When an intermediate of the gas-phase ligand exchange MoF6 + Al(N(CH3)2)3 → Mo(N(CH3)2)F5 + Al(N(CH3)2)2F (singlet state, old and new bonds both present) is calculated with ωB97X-D3(BJ), the entropy at 298 K and 1 bar relative to the separated reactants is -191.9 J/(mol K) and the total Hirshfeld charge on the first reactant's atoms is -0.07 e. When ZrCp(NMe2)3 adsorbed on hydroxylated anatase TiO2(001), with 4.7 terminal OH per nm² (coverage 0.78 per nm², reacted: ZrC11H24N3 (with H from the surface, on O)) is calculated with RPBE-D3//r2SCAN+rVV10 (remark: not checked against measurements; the real surface's reconstruction is left out; other products may be lower), the reactive adsorption energy from the gas (negative if exothermic) is -2.13 eV. When an interstitial H2 molecule in amorphous In-Ga-Zn oxide (In:Ga:Zn = 1:1:2) (Fermi level at the conduction band minimum, against H2 gas) is calculated with HSE06 (relaxed in HSE06) (remark: a learned potential made the glass; not checked against measurements), the standard deviation over sites beside voids of the formation energy (charge 0, where H2 stays whole) is 0.15 eV. We ran BEEF-vdW on rev-vdW-DF2 geometries on an ordered monolayer of the phosphonic acid C2H7O3P (R-PO(OH)2 → RPO3H* + ½ H2, R = ethyl) on bare Cu(100) surface (remark: not checked against measurements; a small difference, which magnifies errors; at one density or more, a proton has passed between the heads, so the equation gives their average form) and found that its reaction energy per added molecule (on going from 4.51 to 5.26 per nm², negative if favourable) is -1.2 eV. We ran r2SCAN ΔSCF on r2SCAN+rVV10 geometries on a surface Ga atom (bonded to 3 O, and to O of the adsorbate; 0.1 Å above the adsorbate-free surface's top heavy atom) beside reacted acetylacetone (enol) (split into C5H7O2 (on Ga) and H (on O)) on clean β-Ga₂O₃(010) surface (adsorbed at a surface density of 0.73 × 10¹⁴ per cm²) (remark: its lab check passed, but had no case like this; the surface is metastable, as it has a lower form; its calibration, in a metal, may not carry over; other products may be lower) and found that its core-level Ga 2p3/2 binding energy (from the vacuum level of the adsorbate-free surface, calibrated to one measured line) is 1123.82 eV. When CH₃CH(CH₃)OH adsorbed on the W(110) surface is calculated with rev-vdW-DF2 (remark: this method missed its lab check), the adsorption energy (negative if bound) is -1.04 eV and the formation energy (against CH4(g), H2O(g) and H2(g)) is 1.09 eV. When N replacing O neighboring the H interstitial in HfSiO₄ [I4₁/amd, no. 141] (C1 geometry, q = 0) is calculated with HSE06 at r2SCAN's lattice, the bond length H-N (at the defect) is 1.024 Å and the distance H···O (to the nearest acceptor that the defect's H faces) is 2.12 Å. We ran r²SCAN on C on O's site in monoclinic HfO2 [P21/c] (charge -2, at a 4-fold site of O, C1 symmetry, atom: the defect's C, with 4 Hf as neighbours) and found that its single-atom (Einstein) wavenumber (stiffest axis, with all other atoms held) is 810 cm-1, its single-atom (Einstein) wavenumber (middle axis, with all other atoms held) is 694 cm-1 and its single-atom (Einstein) wavenumber (softest axis, with all other atoms held) is 656 cm-1. We ran HISS on V_O with added F near the a-Al₂O₃/a-InGaZnO₄ interface (a-InGaZnO₄ side of interface 2, d = 1.6 Å) (remark: one site in one model; includes a wider rearrangement of the stack; not checked against measurements) and found that its binding energy (positive if bound) relative to a free F atom (charge +1 before and after) is 5.83 eV. We ran binary-encounter-Bethe (BEB) theory on Hartree-Fock orbitals with an ωB97M-V threshold on gaseous GeF3I (name: trifluoroiodogermane) (remark: not checked against measurements) and found that its total electron-impact ionization cross section at 100 eV is 9.25 Å², its total electron-impact ionization cross section at 200 eV is 7.73 Å², its total electron-impact ionization cross section at 500 eV is 4.78 Å² and its total electron-impact ionization cross section at 1000 eV is 2.97 Å². We ran dielectric-dependent r2SCAN hybrid on r2SCAN geometries on the Frank partial bounding an intrinsic stacking fault in ZnTe [F-43m, no. 216] (partial with b = 1/3⟨111⟩ bounding a (111) stacking fault, ξ ∥ ⟨110⟩, lowest-energy core of those found, dipole supercell with cores 20 Å apart) (remark: not checked against measurements; a split core, whose energy depends on the cell) and found that its line energy (core, elastic and stacking fault parts, mean of the Te and Zn cores) is 0.744 eV/Å. We ran B2GP-PLYP-D3(BJ)//ωB97X-D3(BJ) on the gas-phase bond fission of ReO₂F yielding ReOF + O (remark: not checked against measurements) and found that its bond dissociation energy at 0 K is 7.15 eV. When gaseous GaBr3(OMe2) is calculated with PBE0-D3(BJ), the Ga-Br distance (centre to ligand) is 2.286 Å, the Ga-O distance (centre to ligand) is 2.053 Å, the intrinsic atomic orbital charge on the central Ga is 0.61 e and the Bader charge on the central Ga is 1.52 e. When a stack of monoclinic HfO2(010) between Mo(110) electrodes (interface #1) is calculated with GGA-PBEsol (remark: one small model of the interface; the same calculation in HSE06 failed its lab check), the electron barrier from the Fermi level to the oxide's CBM is 0.87 eV. When an O atom (bonded to 2 Ga and 1 Zn; 3.11 Å from the defect) at interstitial H (charge +1; as a hydroxyl; nearest metals Ga at 2.4 Å, In at 2.6 Å, Zn at 2.8 Å, Ga at 3.2 Å and Zn at 3.3 Å) in low-density amorphous InGaZnO₄ (4.75 g/cm³) is calculated with r²SCAN (remark: not checked against measurements; a learned potential made the glass; without the cell's charged background, about 0.2 eV higher per unit of positive charge; with the core hole its sign may differ), the initial-state O 1s binding-energy shift (relative to its element's mean in the defect-free film) is 0.23 eV and the initial-state O 1s binding-energy shift (relative to the same atom without the defect) is 0.08 eV. We ran rev-vdW-DF2 on the sublimation Zn2(C6H12NS2)4(s) → Zn2(C6H12NS2)4(g) (C6H12NS2 has SMILES CCN(C(=S)[S-])C(C)C) (2 formula units per primitive cell of the P21/c molecular crystal) (remark: this method missed its lab check on differences between like compounds; probably too high, as the crystal has no thermal expansion or disorder) and found that its sublimation entropy at 298 K and 1 bar is 316 J/(mol K).